DFT results

* ScNbS2Se2 (space group No. 156): PBE near-Fermi-level density of states (DOS, window half-width ≈ 0.4 eV) 0.698 states/eV per atom